Simulation summary

cubic perovskite barium manganite, neutral barium-site vacancy, 40-atom cell, from the pure elements
functional: DFT-r2SCAN
remark: doubtful: it includes the strain energy of another functional's geometry
defect formation energy: 9.64 eV

WCr3O8 (space group Cmmm), neutral lithium at an interstitial site, 24-atom cell, from the pure elements
functional: DFT-PBEsol
defect formation energy: -1.52 eV

MgGeSSe (space group R3m), neutral germanium-site vacancy, 28-atom cell, from the pure elements
functional: PET-OMat-S (machine-learned potential)
defect formation energy: 0.66 eV

ordered In0.5Al0.5N (space group P3m1), neutral indium-site vacancy (site 3 of 3), 36-atom cell, from the pure elements
functional: SCAN
remark: doubtful: it includes the strain energy of another functional's geometry
defect formation energy: 5.78 eV

ordered In0.5Ga0.5Te (space group R-3m), neutral gallium-site vacancy, 28-atom cell, from the pure elements
functional: DFT-PBEsol
defect formation energy: 0.20 eV

Sc2AlN3 (space group C2/m), neutral Al-on-Sc antisite (site 1 of 2), 24-atom cell, from the pure elements
functional: DFT-PBEsol
defect formation energy: 1.51 eV

BiSb3Se6 (space group Cm), neutral antisite bismuth on the selenium sublattice (site 6 of 6), 30-atom cell, from the pure elements
functional: DFT (LDA)
remark: doubtful: it includes the strain energy of another functional's geometry
defect formation energy: 1.70 eV

Ta2Nb3P5 (space group P-6m2), neutral P vacancy (site 3 of 3), 30-atom cell, from the pure elements
functional: PW91
remark: doubtful: it includes the strain energy of another functional's geometry
defect formation energy: 3.58 eV

GeSi2 (space group Cm), neutral Si vacancy (site 2 of 8), 36-atom cell, Ge-rich
functional: DFT-PBEsol
remark: doubtful
defect formation energy: 2.92 eV

rock-salt gallium nitride (space group Fm-3m), neutral nitrogen-site vacancy, 32-atom cell, Ga-rich
functional: DFT (LDA)
remark: doubtful: it includes the strain energy of another functional's geometry
defect formation energy: 1.64 eV

WMo2Ge6 (space group C2/m), neutral antisite molybdenum on the germanium sublattice (next to 5 Ge and 5 Mo), 27-atom cell, from the pure elements
functional: DFT-PBEsol
defect formation energy: 2.33 eV

ordered Al1.5Ga0.5O3 (space group Cm), neutral aluminum-site vacancy (site 2 of 3), 30-atom cell, from the pure elements
functional: r2SCAN+D3(BJ)-ATM
remark: doubtful: it includes the strain energy of another functional's geometry
defect formation energy: 12.84 eV

ordered Ba0.5Sr0.5TiO3 (space group Cm), neutral oxygen interstitial, 30-atom cell, from the pure elements
functional: DFT-r2SCAN
remark: doubtful: it includes the strain energy of another functional's geometry
defect formation energy: 1.96 eV

TaVN2 (space group P3), neutral antisite tantalum on the vanadium sublattice (site 1 of 3), 36-atom cell, from the pure elements
functional: DFT-r2SCAN
defect formation energy: -0.30 eV

ordered Ge0.8125Si0.1875 (space group Cm), neutral germanium-site vacancy (site 12 of 13), 32-atom cell, Ge-rich
functional: revPBE
remark: doubtful: it includes the strain energy of another functional's geometry
defect formation energy: 1.84 eV

Hf2Ti2NbN5 (space group Cm), neutral antisite titanium on the hafnium sublattice (site 2 of 2), 30-atom cell, from the pure elements
functional: PET-MAD-S 1.6 (machine-learned potential)
defect formation energy: -0.12 eV

cristobalite-type BPO4 (space group I-4), neutral B vacancy, 30-atom cell, from the pure elements
functional: DFT-PBE
defect formation energy: 11.17 eV

c-zirconium dioxide, neutral hydrogen at an interstitial site, 24-atom cell, Zr-rich
functional: DFT-PBE
defect formation energy: 2.85 eV

SnPtS3Se (space group Ima2), neutral tin interstitial, 24-atom cell, from the pure elements
functional: revTPSS
remark: doubtful: it includes the strain energy of another functional's geometry
defect formation energy: 0.31 eV

monoclinic NaOH (space group P21/m), neutral H interstitial, 24-atom cell, from the pure elements
functional: DFT-PBE
defect formation energy: 2.34 eV

InGaSe2 (space group P-6m2), neutral In vacancy, 32-atom cell, from the pure elements
functional: PBE+D3(BJ)
defect formation energy: 2.58 eV

Hf5ZrN6 (space group P2/m), neutral Hf vacancy (site 3 of 3), 24-atom cell, from the pure elements
functional: PET-MAD-S 1.6 (machine-learned potential)
defect formation energy: 1.76 eV

CuAl7 (space group Cmmm), neutral antisite copper on the aluminum sublattice (next to 11 Al and 1 Cu), 32-atom cell, Cu-rich
functional: PET-OMat-S (machine-learned potential)
defect formation energy: -0.26 eV

Ru2CoNiAl4 (space group R-3m), neutral antisite aluminum on the cobalt sublattice, 32-atom cell, from the pure elements
functional: PET-OMat-S (machine-learned potential)
defect formation energy: 1.36 eV

W2Cr2CN (space group P4mm), neutral antisite carbon on the nitrogen sublattice, 24-atom cell, from the pure elements
functional: MACE-MPA-0 (machine-learned potential)
defect formation energy: 0.15 eV

GeSi5 (space group P3m1), neutral silicon interstitial, 24-atom cell, Ge-rich
functional: DFT-PBE
remark: doubtful
defect formation energy: 3.47 eV

ordered Si0.5Ge0.5 (space group P21/m), neutral germanium-site vacancy (next to 3 Ge and 1 Si), under +2% of biaxial strain in the (001) plane ({110} on the underlying cubic axes), 64-atom cell, Ge-rich
functional: PET-OMat-S (machine-learned potential)
defect formation energy: 2.83 eV

ZrMoTe4 (space group P21/m), neutral tellurium-site vacancy (site 1 of 4), 24-atom cell, from the pure elements
functional: rVV10
defect formation energy: 2.97 eV

zinc-blende gallium phosphide, neutral gallium-site vacancy, 32-atom cell, P-rich
functional: PET-OMat-S (machine-learned potential)
defect formation energy: 3.44 eV

LiC (space group Immm), neutral lithium-site vacancy, 32-atom cell, C-rich
functional: DFT (LDA)
remark: doubtful: it includes the strain energy of another functional's geometry
defect formation energy: 4.86 eV

silica (SiO2) (space group P6322), neutral oxygen-site vacancy (site 2 of 2), 36-atom cell, O-rich
functional: MACE-MPA-0 (machine-learned potential)
defect formation energy: 5.93 eV

hexagonal WC (space group P-6m2), neutral C vacancy, 36-atom cell, C-rich
functional: DFT-PBEsol
defect formation energy: 2.82 eV